Task: estimate the r2SCAN+rVV10 result for the band of the bend of OH bonded to La and Si (mixed with the bend of OH bonded to Si; Si-O stretch of OH bonded to Si; one mode per cell) at the reacting site before the step La-O-H* + HfCl4 → La-O-HfCl3* + HCl (earlier: LaCp3 binds at O-H and loses Cp as CpH, then H2O replaces the grafted group's Cp with OH, releasing CpH (twice)) on α-cristobalite SiO$_{2}$(101) with a single-silanol density of 4.9 nm⁻² (computational cell 1.6 nm² in area) (remark: not checked against measurements; other bonds also changed, which the equation doesn't show).
Answer: integrated IR absorption intensity per cell, polarised along the surface normal 31 km/mol